Calculations on MnSeO3 [P2_1/c] with r2SCAN+U yield a density of 4.03 g/cc and a signed distance to the hull of all other phases (positive above) of 6 meV atom⁻¹.
Calculations on LiMgFeV2O8 [Cm] with r2SCAN+U yield a density of 3.57 g/cc and a signed distance to the hull of all other phases (positive above) of 10 meV atom⁻¹.
With DFT (PBE), we obtain for SrCuMn2O6 [C2/m] a density of 4.49 g/cc, a signed distance to the hull of all other phases (positive above) of 9 meV atom⁻¹ and a cohesive energy per atom of 4.93 eV/atom.
With DFT (r2SCAN), we obtain for TaMnCoAl [F-43m] a density of 10.42 g/cc and a cohesive energy per atom of 5.19 eV/atom.